First-principles data

## Zn2Au4LaMg (10-10) [No. 166], slab thickness = 5.1 Å
DFT-HSE06 results
computed band gap Eg: 0.0 eV

## Nb3Se2 [No. 139]
HSE06+D3(BJ) results
computed band gap Eg: 0.0 eV

## ordered Cs0.25Rb0.75BrF [No. 38]
DFT-r2SCAN results
computed band gap Eg: 2.6 eV

## Mo2PtC [P-3m1], (10-10) surface, 7.5 Å film
DFT-HSE06 results
computed band gap Eg: 0.0 eV

## AlAg6 [No. 139]
DFT-HSE06 results
computed band gap Eg: 0.0 eV

## CdBe2Se3 [No. 9]
TPSSh results
computed band gap Eg: 3.2 eV

## GaPtSr (11-20) [No. 187], slab thickness = 4.3 Å
DFT-r2SCAN results
computed band gap Eg: 0.0 eV

## orthorhombic CsO4I (001), slab thickness = 21.6 Å
HSE03+SOC results
computed band gap Eg: 4.6 eV

## SnGaBaH [No. 156]
DFT-HSE06 results
computed band gap Eg: 0.9 eV

## YRh2Ga2, (100) film, about 8 Å thick (on the ordered crystal's own axes)
DFT-HSE06 results
computed band gap Eg: 0.0 eV

## SnCuCa (10-10) [No. 189], slab thickness = 6.4 Å
DFT-PBEsol results
computed band gap Eg: 0.0 eV

## TlAt (001) [No. 225], slab thickness = 7.0 Å
DFT-PBEsol results
remark: doubtful: the k-points may have missed a band edge, or a crossing of bands
computed band gap Eg: 2.0 eV

## AlAu5Pd6 (001) [No. 71], slab thickness = 12.4 Å
DFT-HSE06 results
computed band gap Eg: 0.0 eV

## CsPdBr3 [C2/m], (010) surface, 16.1 Å film
rev-vdW-DF2 results
computed band gap Eg: 1.3 eV

## PtSnS3Se [No. 8], nanosheet, 2-layer
HSE06+D3(BJ) results
computed band gap Eg: 2.1 eV

## YZrBi [I4/mmm]
DFT-r2SCAN results
computed band gap Eg: 0.0 eV

## MgZnO2 [I41/amd], (001) surface, 10.6 Å film
HSEsol results
computed band gap Eg: 3.0 eV
expt.: Mg0.5Zn0.5O (alloy): band gap = 4.5 eV (film, metastable solid solution)

## AlLiNiSc [No. 44]
r²SCAN+rVV10 results
computed band gap Eg: 0.0 eV

## ordered Ta0.5Nb0.5I3Br [No. 5]
r²SCAN+rVV10 results
computed band gap Eg: 0.4 eV

## Sc3SiTe2 [No. 12]
DFT-HSE06 results
computed band gap Eg: 0.0 eV

## Mo5W4Ta (101) [No. 123], slab thickness = 6.2 Å
DFT-PBEsol results
computed band gap Eg: 0.0 eV

## RuNb5 (110) [No. 123], slab thickness = 9.1 Å
DFT-r2SCAN results
computed band gap Eg: 0.0 eV

## Zr3MgN4 (100) [No. 139], slab thickness = 9.0 Å
HISS results
computed band gap Eg: 0.0 eV

## Ca2Pd6Ga [C2/m]
r²SCAN+D3(BJ)-ATM results
computed band gap Eg: 0.0 eV